According to r²SCAN, Li$_{2}$BaZrF$_{8}$ (I$\bar{4}$) has a volume of 13.1 Å³ per atom.
According to r²SCAN, Zr3Co2CuAl3 (P-62m) has a volume of 16.1 Å³ per atom.
At the r²SCAN level, Rh$_{5}$Pt$_{3}$ (P4/mmm) shows a volume of 14.3 Å³ per atom.
At the r2SCAN+U level, K$_{2}$MnCl$_{4}$·2H$_{2}$O (I$\bar{4}$2m) shows a volume of 17.0 Å³ per atom.
At the r²SCAN level, Sr$_{4}$MgIn (P4/mmm) shows a volume of 42.1 Å³ per atom.
According to r²SCAN, K$_{2}$NaTcO$_{4}$ (I$\bar{4}$) has a volume of 16.8 Å³ per atom.
According to r²SCAN, Hf$_{3}$ZrPd$_{12}$ (P4/mmm) has a volume of 15.8 Å³ per atom.
At the r²SCAN level, Pd$_{2}$CuZn (P4/mmm) shows a volume of 13.5 Å³ per atom.
At the r²SCAN level, Zr$_{3}$Co$_{2}$RuGa$_{3}$ (P$\bar{6}$2m) shows a volume of 15.9 Å³ per atom.
At the r²SCAN level, Rb$_{2}$KIrH$_{6}$ (Fm$\bar{3}$m) shows a volume of 15.6 Å³ per atom.
According to r²SCAN, LaMnIrGe$_{2}$ (I$\bar{4}$m2) has a volume of 18.8 Å³ per atom.
According to r2SCAN+rVV10, C30H14CuF8O4 (P-1) has a volume of 10.3 Å³ per atom.